First-principles data

formula  symmetry  functional  result
Cs2RuH8  C2/c  r²SCAN  crystallographic density Dx 3.66 g/cc; energy above the convex hull of competing phases -57 meV/atom; cohesive energy 2.66 eV/atom
indium bismuth antimonide In4Bi3Sb  P-43m, no. 215  r²SCAN+rVV10  crystallographic density Dx 6.77 g/cc; energy above the convex hull of competing phases 3 meV/atom; cohesive energy 2.70 eV/atom; Fermi-level density of states 0.01 per eV per atom
Hf3BC2  Cmcm, no. 63  r²SCAN  crystallographic density Dx 12.37 g/cc; cohesive energy 7.74 eV/atom; Fermi-level density of states 0.221 per eV per atom
SrCoSb2S5  P21/c  r²SCAN  crystallographic density Dx 4.12 g/cc; energy above the convex hull of competing phases 50 meV/atom; cohesive energy 3.74 eV/atom
chromium bismuth arsenide CrBi3As  Cc, no. 9  r²SCAN+rVV10  crystallographic density Dx 8.68 g/cc; energy above the convex hull of competing phases 310 meV/atom; cohesive energy 2.74 eV/atom; Fermi-level density of states 0.33 per eV per atom
AgBSe2  I-42d, no. 122  r²SCAN  crystallographic density Dx 6.01 g/cc; energy above the convex hull of competing phases 54 meV/atom; cohesive energy 3.66 eV/atom
copper gallium oxide Cu3GaO6  Pnma, no. 62  r²SCAN  crystallographic density Dx 5.68 g/cc; energy above the convex hull of competing phases 45 meV/atom; cohesive energy 4.10 eV/atom
calcium copper oxide CaCu2O2  I41/amd, no. 141  r²SCAN+U+rVV10  crystallographic density Dx 5.19 g/cc
titanium aluminum phosphide Ti3AlP4  P2/m, no. 10  r²SCAN+rVV10  crystallographic density Dx 3.69 g/cc; energy above the convex hull of competing phases 220 meV/atom; cohesive energy 5.05 eV/atom; Fermi-level density of states 0.35 per eV per atom
strontium iron tantalum oxide Sr2FeTaO6  P21/c, no. 14  r²SCAN+U  crystallographic density Dx 6.73 g/cc; energy above the convex hull of competing phases -48 meV/atom
Fe2PdPt  P4/mmm  r²SCAN  crystallographic density Dx 12.42 g/cc; energy above the convex hull of competing phases 12 meV/atom; cohesive energy 5.01 eV/atom; Fermi-level density of states 0.62 per eV per atom
copper beryllium oxide Cu3Be2O5  Pmmm, no. 47  r²SCAN+U  crystallographic density Dx 5.26 g/cc; energy above the convex hull of competing phases 29 meV/atom